Within r²SCAN+rVV10, the reaction Ca-O + H2 → Ca-H + H-O of one molecule with one Ca-O bond in a-CaMgSi2O6 (at one 2.24 Å bond picked for a low transition state, with the attacked Ca bonded to 5 O, and the leaving O to 1 Si, 1 Mg and 1 Ca at angles of 99° and 107° to the bond, at the transition state) (remark: a learned potential made the glass; other bonds change too; the attacked bond doesn't fully break) is found to have an imaginary-mode wavenumber with the rest of the host held rigid of 273 cm^-1, a distance of the departing oxygen atom from the attacked calcium atom of 2.47 Å, a separation between the Ca under attack and the incoming molecule's attacking H of 2.16 Å, a d(H_attacking–H_transferred) of 1.37 Å and a distance between the leaving O and the transferred H of 1.05 Å.